B-niobia [C2/c], Ni_i; r²SCAN; d_min(Ni–O), q = +4 1.83 Å; d_min(Ni–O), q = +3 1.85 Å; d_min(Ni–O), q = +2 1.95 Å; d_min(Ni–O), q = +1 1.89 Å; d_min(Ni–O), q = 0 1.80 Å